First-principles data

hydroxylated (001) surface of monoclinic HfO<sub>2</sub> with 7.6 bridging OH groups per nm², C atom (bonded to H and 2 C; one of 5 alike) of intact adsorbed aniline, surface coverage 0.95 nm⁻² by r²SCAN ΔSCF on r²SCAN+rVV10 geometries (remark: not checked against measurements) → C 1s XPS chemical shift vs. C bonded to H and 2 C in gaseous aniline, mean of 5 such atoms -0.05 eV, initial-state part of the C 1s shift (relative to C bonded to H and 2 C in gaseous aniline, a mean over 5 such atoms) 0.94 eV, final-state (screening) part of the C 1s shift (relative to C bonded to H and 2 C in gaseous aniline, a mean over 5 such atoms) -0.99 eV
SiO<sub>2</sub> (silica), recoiling O atom, α-quartz structure, PKA coordinated by 2 Si, 180-atom supercell, T = 0 K, recoil directed toward a bonded neighbor ~3° off that bond axis, 3° from the direction to a bonded atom and 71° from the c axis, impact parameter 0.1 Å to the Si atom 1.6 Å ahead, single trajectory at a PKA energy of 51.4 eV by r²SCAN molecular dynamics (remark: the pseudopotentials are a few % off in the closest collision) → distance of the primary knock-on atom (PKA) from its initial position at 27.94 fs 1.21 Å, distance of the primary knock-on atom (PKA) from its initial position at 41.18 fs 1.83 Å, distance of the primary knock-on atom (PKA) from its initial position at 63.21 fs 2.55 Å, distance of the primary knock-on atom (PKA) from its initial position at 93.91 fs 3.35 Å, distance of the primary knock-on atom (PKA) from its initial position at 141.69 fs 3.58 Å, distance of the primary knock-on atom (PKA) from its initial position at 209.75 fs 3.96 Å
reactant adduct in the vapor-phase protolysis step Ga(C<sub>2</sub>H<sub>5</sub>)<sub>2</sub>(NH<sub>2</sub>) + NH<sub>3</sub> → Ga(C<sub>2</sub>H<sub>5</sub>)(NH<sub>2</sub>)<sub>2</sub> + C<sub>2</sub>H<sub>6</sub>, singlet state by ωB97X-D3(BJ) → d(H–C) for the bond formed by the reaction 3.14 Å, Mayer bond order of the H–C bond formed in the reaction 0.00
In<sub>2</sub>O<sub>3</sub>(111) (bixbyite, Ia-3, fluorinated surface, 3.4 F/nm²), ligand transfer F* + Si(CH3)3(NMe2) → NMe2* + SiF(CH3)3, which hands NMe2 to a top In atom (originally bonded to 3 O and 3 F), A = 1.78 nm² per surface cell by RPBE//r²SCAN+rVV10 (remark: not checked against measurements; the reagent may bind far more strongly at the surface's O) → energy of adsorption before the reaction step (negative if bound) 0.55 eV
aluminum substituting for indium near the interface of amorphous Al<sub>2</sub>O<sub>3</sub> on amorphous In<sub>3</sub>GaZn<sub>2</sub>O<sub>8</sub>, a-Al<sub>2</sub>O<sub>3</sub> side of interface 1, d = 0.1 Å by DFT (r2SCAN) (remark: one site in one model; one charge is only metastable; the glass itself may hold the carrier; involves a charge at which the stack's own anions bond to each other; the same calculation in HSE06 missed its lab check) → Fermi level above the amorphous In<sub>3</sub>GaZn<sub>2</sub>O<sub>8</sub> VBM at which charge states +2 and +1 have equal formation energy 0.08 eV, Fermi level above the amorphous In<sub>3</sub>GaZn<sub>2</sub>O<sub>8</sub> VBM at which charge states +2 and 0 have equal formation energy 0.05 eV
reaction Hf(CH3)Cp2* → HfCp2* + CH3* on Hf/N-terminated HfN(100) by RPBE//rev-vdW-DF2 (remark: the saddle has no imaginary mode on a rigid slab) → reaction barrier measured from the adsorbed reactant 0.38 eV
Ru(0001), with a quarter layer of O in hcp hollows (2×2), C atom (bonded to 3 H and C; 2.9 Å above the adsorbate-free surface's top heavy atom; one of 2 alike) of intact adsorbed SiH2(NEt2)2, coverage 0.57 per nm² by RPBE ΔSCF on r²SCAN+rVV10 geometries (remark: not checked against measurements; partly dissociated, with a bond stretched by over 18%; at best metastable, as a reacted form is lower; a bond of the surface opens) → core-level C 1s binding-energy shift (relative to C bonded to 3 H and C in gaseous SiH2(NEt2)2, after adding the adsorbate-free surface's work function) -0.06 eV
adsorbed Rh(acac)(CO)<sub>2</sub> → adsorbed Rh(CO)<sub>2</sub> + adsorbed acac on Rh(111) pre-covered by CH<sub>3</sub> at 6.4 nm⁻², 1.57 nm² cell, acac: acetylacetonate by optB88-vdW//rev-vdW-DF2 (remark: the same calculation in rev-vdW-DF2 missed its lab check on clean surfaces' barriers; any barrier to entering the layer is left out; DFT didn't follow the whole path) → saddle-point energy with respect to the gaseous reactant 0.12 eV